* C6 K2 Ta1 Zr1 in No. 225, using the K2ZrTaO6 cell parameters: LDA theoretical energy gap 0.0 eV
* As1 Ca1 O6 Sb1 in No. 149: GW (G₀W₀@r2SCAN) theoretical energy gap 5.8 eV
* RaPtCl6 in R-3m, +0.75% biaxial strain in the (0001) plane: r2SCAN theoretical energy gap 1.8 eV
* Cu13Co2 in C2/m: r2SCAN theoretical energy gap 0.0 eV